{"formula": "bare a-Al2O3 surface", "case": "surface Al atom (bonded to 3 O, and to O of the adsorbate; 0.2 Å below the adsorbate-free surface's top heavy atom) beside intact adsorbed EtOH, 0.90 nm⁻² coverage", "xc": "r2SCAN on r2SCAN+rVV10 geometries", "remark": "one small patch, and a learned potential made the glass; at best metastable, as a reacted form is lower", "initial-state Bader charge of Al (no core hole) [e]": 2.47, "Bader charge on Al in the core-hole state, including the charge of the hole [e]": 2.95}
{"formula": "perovskite BaTiO3 with 6 La for Ba and 6 Al for Ti in 8 formula units", "case": "one quasi-random cell, stress-free", "xc": "PBEsol", "remark": "not checked against measurements", "E − 0.25 E(perovskite BaTiO3) − 0.75 E(perovskite LaAlO3) [meV per formula unit]": 106.6}
{"formula": "zinc blende ZnO with Co on 4.17% of the cation sites", "case": "stress-free, one quasi-random Zn46Co2O48 cell", "xc": "r2SCAN", "remark": "not checked against measurements", "unit-cell parameter a [Å]": 4.553}
{"formula": "O/W(110) at a coverage of 3.5 atoms/nm²", "case": "recoil ejection of W from the surface, outward kick perpendicular to the surface on the W atom (10 W-W plus 1 W-O surface bonds, 1.15 Å below the top atom), 0.85 nm² supercell at 0 K, one trajectory after 12.17 eV recoil", "xc": "r2SCAN molecular dynamics", "F_restoring on W at t = 155.31 fs [eV/Å]": 1.69, "F_restoring on W at t = 209.31 fs [eV/Å]": 0.54, "F_restoring on W at t = 275.31 fs [eV/Å]": 0.27}
{"formula": "Mg-doped BAs (F-43m, 6.25% of B sites substituted, 2.3×10²¹ cm⁻³)", "case": "neutral dopants in a periodic supercell, undoped r2SCAN lattice parameters, without SOC", "xc": "r2SCAN", "remark": "the same calculation in HSE06 missed its lab check; the mass is rough, as the band is strongly mixed", "hole conductivity effective mass [mₑ]": 0.434, "intraband plasma frequency [eV]": 2.69}
{"formula": "zinc blende GaN co-doped with 12.5% Li and 25% Zr on the cation sites", "case": "fully relaxed Ga30Zr12Li6N48 supercell, one special quasi-random structure", "xc": "r2SCAN", "remark": "not checked against measurements", "energy difference from the wurtzite phase, E − E_wurtzite [meV per formula unit]": 97.4}
{"formula": "rutile germania", "case": "hydrogen–nitrogen defect pair (H_{i}–N_{O}), charge 0, Cs symmetry, local vibrational mode: the highest of 3, mainly a stretch of N-H", "xc": "PBEsol at r2SCAN's lattice", "harmonic vibrational frequency [1/cm]": 3216}
{"formula": "SiH3SiH2SiH2 adsorbed on Si-terminated Mo3Si(110) precovered with 3.0 CO per nm²", "case": "1.35 nm² cell", "xc": "rev-vdW-DF2", "Bader net charge Q_ads [e]": -0.36, "ΔWF on adsorption [eV]": -0.26, "maximum harmonic vibrational wavenumber of the adsorbate [1/cm]": 2151}